## Mn substituting for Al at the Σ5 (310)[001] symmetric tilt grain boundary in RhAl with the CsCl structure, one solute atom per 0.84 nm²
DFT (r2SCAN) results
remark: not checked against measurements
segregation energy from a substitutional site in bulk RhAl (negative if bound) (most stable site): -0.07 eV